{"formula": "Cs3La2PuS6", "sg": "C2/m", "xc": "r²SCAN+rVV10", "n-type DOS effective mass [m₀]": 10, "N_c at 300 K [cm^-3]": 8e+20, "splitting between the lowest CB and the next like-spin CB [eV]": 0.07, "energy of the opposite-spin conduction band minimum above the CBM [eV]": 0.32, "m_dh* [m₀]": 14, "effective density of states at the valence band edge at 300 K [cm^-3]": 1.3e+21}
{"formula": "Tl2HgMnBr6", "sg": "P-1", "xc": "r²SCAN+U+rVV10", "n-type DOS effective mass [m₀]": 0.74, "N_c at 300 K [cm^-3]": 1.6e+19, "splitting between the lowest CB and the next like-spin CB [eV]": 0.63, "hole mass [m₀]": 0.74, "m_dh* [m₀]": 1.6, "effective density of states at the valence band edge at 300 K [cm^-3]": 5e+19}
{"formula": "WSI", "sg": "F-43m, no. 216", "xc": "r2SCAN meta-GGA", "n-type DOS effective mass [m₀]": 1.5, "N_c at 300 K [cm^-3]": 4.8e+19, "energy of the next conduction band above the lowest one [eV]": 0.58, "hole mass [m₀]": 13, "m_dh* [m₀]": 19, "effective density of states at the valence band edge at 300 K [cm^-3]": 2.1e+21}
{"formula": "CsTaPS6", "sg": "P21/c, no. 14", "xc": "r²SCAN+rVV10", "n-type DOS effective mass [m₀]": 5.9, "N_c at 300 K [cm^-3]": 3.6e+20, "energy of the next conduction band above the lowest one [eV]": 0.00, "hole mass [m₀]": 3.5, "m_dh* [m₀]": 4.2, "effective density of states at the valence band edge at 300 K [cm^-3]": 2.1e+20}
{"formula": "ZrBr2Cl2", "sg": "P2/c, no. 13", "xc": "r²SCAN+rVV10", "n-type DOS effective mass [m₀]": 8.8, "N_c at 300 K [cm^-3]": 6.5e+20, "energy of the next conduction band above the lowest one [eV]": 0.00, "hole mass [m₀]": 2.8, "m_dh* [m₀]": 6.1, "effective density of states at the valence band edge at 300 K [cm^-3]": 3.8e+20}
{"formula": "Li4AlCr3O8", "sg": "P-1, no. 2", "xc": "r²SCAN+U", "n-type DOS effective mass [m₀]": 10, "N_c at 300 K [cm^-3]": 8.3e+20, "splitting between the lowest CB and the next like-spin CB [eV]": 0.00, "hole mass [m₀]": 9.0, "m_dh* [m₀]": 8.7, "effective density of states at the valence band edge at 300 K [cm^-3]": 6.4e+20}
{"formula": "KTl5Cl6", "sg": "C2/m, no. 12", "xc": "r²SCAN+rVV10", "n-type DOS effective mass [m₀]": 0.90, "N_c at 300 K [cm^-3]": 2.1e+19, "energy of the next conduction band above the lowest one [eV]": 0.82, "hole mass [m₀]": 0.80, "m_dh* [m₀]": 1.6, "effective density of states at the valence band edge at 300 K [cm^-3]": 5.1e+19}
{"formula": "BaOs2O6", "sg": "P-31m, no. 162", "xc": "r2SCAN meta-GGA", "n-type DOS effective mass [m₀]": 4.0, "N_c at 300 K [cm^-3]": 2e+20, "splitting between the lowest CB and the next like-spin CB [eV]": 0.27, "hole mass [m₀]": 1.2, "m_dh* [m₀]": 2.0, "effective density of states at the valence band edge at 300 K [cm^-3]": 6.9e+19}
{"formula": "Rb2GdTmO4", "sg": "P-3m1, no. 164", "xc": "r2SCAN meta-GGA", "n-type DOS effective mass [m₀]": 0.96, "N_c at 300 K [cm^-3]": 2.4e+19, "splitting between the lowest CB and the next like-spin CB [eV]": 0.06, "hole mass [m₀]": 3.1, "m_dh* [m₀]": 5.1, "effective density of states at the valence band edge at 300 K [cm^-3]": 2.9e+20}
{"formula": "Tl3ZrSb3S8", "sg": "R-3m, no. 166", "xc": "r²SCAN+rVV10", "n-type DOS effective mass [m₀]": 0.19, "N_c at 300 K [cm^-3]": 2.1e+18, "energy of the next conduction band above the lowest one [eV]": 0.57, "hole mass [m₀]": 0.44, "m_dh* [m₀]": 0.96, "effective density of states at the valence band edge at 300 K [cm^-3]": 2.3e+19}
{"formula": "C11H17N5S2", "sg": "P-1, no. 2", "xc": "r²SCAN+rVV10", "n-type DOS effective mass [m₀]": 8.3, "N_c at 300 K [cm^-3]": 6e+20, "energy of the next conduction band above the lowest one [eV]": 0.01, "hole mass [m₀]": 6.9, "m_dh* [m₀]": 7.8, "effective density of states at the valence band edge at 300 K [cm^-3]": 5.5e+20}
{"formula": "OsSe2Br12", "sg": "C2/m, no. 12", "xc": "r²SCAN+rVV10", "n-type DOS effective mass [m₀]": 7.9, "N_c at 300 K [cm^-3]": 5.5e+20, "splitting between the lowest CB and the next like-spin CB [eV]": 0.00, "hole mass [m₀]": 7.8, "m_dh* [m₀]": 5.5, "effective density of states at the valence band edge at 300 K [cm^-3]": 3.3e+20}